DFT results

At the r2SCAN on HSE06 geometries level, As on N's site next to Mn on Ga's site in wurtzite GaN (P63mc) (charge +1, spin 3/2, about Cs symmetry, nucleus: Ga with 4 N at 1.93 to 1.95 Å, 3.29 Å from the atom with the most spin, mean of 2 alike) shows a net spin on the atom (in its Voronoi cell) of 0.012 electrons. At the DD-PBE0 on HSE06 geometries level, the germanium–yttrium complex (Ge_La–Y_La) in hexagonal lanthanum(III) oxide (P-3m1, trigonal) (charge 0, spin 1/2, about Cs symmetry, nucleus: Y with 7 O at 2.24 to 2.55 Å, part of the defect, 3.41 Å from the atom with the most spin) (remark: this charge is never the stable one) shows a net spin on the atom (in its Voronoi cell) of 0.004 electrons. At the r2SCAN on HSE06 geometries level, the hafnium–silicon complex (Hf_Si–Si_N) in β-silicon nitride (P6_3/m, hexagonal) (charge -2, spin 1/2, on the N site with 3 Si at a mean 1.74 Å, about C1 symmetry, nucleus: Si with 3 N at 1.75 to 1.87 Å and 1 Si at 2.46 Å, 2.46 Å from the atom with the most spin) shows a net spin on the atom (in its Voronoi cell) of 0.007 electrons. According to r2SCAN on HSE06 geometries, the nitrogen–vacancy complex (N_O–V_O) in zircon (ZrSiO4) (charge 0, spin 1/2, about Cs symmetry, nucleus: Si with 4 O at 1.63 to 1.65 Å, 5.54 Å from the atom with the most spin) (remark: this charge is never the stable one) has a net spin on the atom (in its Voronoi cell) of 0.003 electrons. According to PBEsol on HSE06 geometries, Os on Zr's site in monoclinic ZrO2 (P21/c) (charge -3, spin 1/2, about C1 symmetry, nucleus: Zr with 7 O at 2.05 to 2.36 Å, 3.65 Å from the atom with the most spin) (remark: this charge is never the stable one) has a net spin on the atom (in its Voronoi cell) of 0.007 electrons. According to r2SCAN on HSE06 geometries, a mercury substitutional on silicon (Hg_Si) in zinc-blende Si0.5Ge0.5 (an ordered alloy, charge -1, spin 1/2, about Cs symmetry, nucleus: Si with 4 Ge at 2.39 to 2.41 Å, 6.15 Å from the atom with the most spin, mean of 2 alike) (remark: sensitive to the k-mesh) has a net spin on the atom (in its Voronoi cell) of 0.029 electrons. According to r2SCAN on HSE06 geometries, a mercury substitutional on silicon (Hg_Si) in α-quartz silicon dioxide (charge -1, spin 1/2, about C2 symmetry, nucleus: Si with 4 O at 1.58 to 1.64 Å, 3.38 Å from the atom with the most spin, mean of 2 alike) has a net spin on the atom (in its Voronoi cell) of 0.002 electrons. At the PBEsol on HSE06 geometries level, Ag on Hf's site in HfZrO4 (Pc) (polar orthorhombic phase, Hf and Zr in alternate (001) planes, charge -2, spin 1/2, about C1 symmetry, nucleus: Ag with 5 O at 2.10 to 2.43 Å, part of the defect and with the most spin) shows a net spin on the atom (in its Voronoi cell) of 0.442 electrons. At the DD-PBE0 on HSE06 geometries level, the boron–fluorine complex (B_Si–F_O) in sinoite (disilicon dinitride oxide) (charge -1, spin 1/2, about C1 symmetry, nucleus: Si with 1 O at 1.63 Å and 3 N at 1.69 to 1.75 Å, 3.26 Å from the atom with the most spin) (remark: this charge is never the stable one) shows a net spin on the atom (in its Voronoi cell) of 0.022 electrons. At the DD-PBE0 on HSE06 geometries level, the tellurium–oxygen complex (Te_Si–O_i) in diamond cubic silicon (charge +1, spin 1/2, about Cs symmetry, nucleus: Si with 4 Si at 2.35 to 2.36 Å, 5.75 Å from the atom with the most spin, mean of 2 alike, the lower in isotropic coupling's size of 2 such) (remark: probably depends on the cell's size) shows a net spin on the atom (in its Voronoi cell) of 0.008 electrons. At the r2SCAN on HSE06 geometries level, Tc on Ga's site in zinc-blende GaP (F-43m) (charge -1, spin 1/2, about C3v symmetry, nucleus: P with 4 Ga at 2.35 to 2.36 Å, 5.88 Å from the atom with the most spin, mean of 3 alike) shows a net spin on the atom (in its Voronoi cell) of 0.009 electrons. At the PBEsol on HSE06 geometries level, the phosphorus–vacancy complex (P_Si–V_Si) in 3C-silicon carbide (3C polytype, charge 0, spin 3/2, about Cs symmetry, nucleus: Si with 4 C at 1.84 to 1.90 Å, 1.84 Å from the atom with the most spin) shows a net spin on the atom (in its Voronoi cell) of 0.014 electrons. At the r2SCAN on HSE06 geometries level, the arsenic–vacancy complex (As_Ge–V_Ge) in diamond-cubic germanium (Fd-3m, cubic) (at the measured lattice, charge 0, spin 1/2, about Cs symmetry, nucleus: Ge with 3 Ge at 2.47 to 2.55 Å, 3.52 Å from the atom with the most spin, mean of 2 alike) (remark: probably depends on the cell's size; sensitive to the k-mesh) shows a net spin on the atom (in its Voronoi cell) of 0.042 electrons. At the DD-PBE0 on HSE06 geometries level, the germanium–sulfur complex (Ge_Al–S_N) in wurtzite aluminum nitride (P6_3mc, hexagonal) (charge -1, spin 1/2, about Cs symmetry, nucleus: Al with 4 N at 1.86 to 1.91 Å, 4.79 Å from the atom with the most spin, mean of 3 alike) shows a net spin on the atom (in its Voronoi cell) of 0.005 electrons. At the HSE06 level, iron at an interstitial site (Fe_i) in zinc-blende gallium(III) arsenide (F-43m, cubic) (charge +1, spin 3/2, about C3v symmetry, nucleus: Ga with 4 As at 2.39 to 2.50 Å and 1 Fe at 2.62 Å, 2.62 Å from the atom with the most spin) shows a net spin on the atom (in its Voronoi cell) of -0.001 electrons, a net s spin on the atom (in its PAW sphere) of -0.004 electrons, a net p spin on the atom (in its PAW sphere) of -0.003 electrons and a net d spin on the atom (in its PAW sphere) of 0.007 electrons. At the HSE06 level, the aluminum–silicon complex (Al_Si–Si_Hf) in zircon-type hafnium orthosilicate (charge 0, spin 1/2, about C1 symmetry, nucleus: Al with 4 O at 1.73 to 1.87 Å, part of the defect, 1.87 Å from the atom with the most spin) (remark: a lower, rearranged state exists) shows a net spin on the atom (in its Voronoi cell) of -0.002 electrons, a net s spin on the atom (in its PAW sphere) of -0.001 electrons, a net p spin on the atom (in its PAW sphere) of -0.003 electrons and a net d spin on the atom (in its PAW sphere) of 0.001 electrons.